DFT results

At the r2SCAN+U level, Na₃Li₃Fe₃(PO₄)₄ [I2₁3, no. 199] (remark: without LO-TO splitting) shows a highest-frequency Γ mode without LO–TO splitting of 1136 1/cm.
According to Boltzmann equation in PET-MAD, on a structure that the potential relaxed and DFT didn't, indium antimonate (InSbO₄) [I4₁md, no. 109] (temperature: 300) has a direction-averaged lattice thermal conductivity at 300 K from the phonon BTE with a machine-learning interatomic potential of 16.96 W/m-K, a lattice contribution to the thermal conductivity at 300 K, maximum over all directions (Boltzmann transport, machine-learnt potential) of 23.02 W/m-K, a phonon thermal conductivity κph in the direction where it is lowest, from the Boltzmann equation with an ML potential at 300 K of 13.93 W/m-K, a max-to-min anisotropy ratio of the phonon thermal conductivity at 300 K from BTE calculations with a machine-learned force field of 1.65, a directionally averaged lattice thermal conductivity κL of the isotopically pure crystal at 300 K from the phonon BTE with an ML potential of 17.02 W/m-K and a mean relative phonon linewidth at 300 K (BTE, machine-learning potential) of 1.06 %.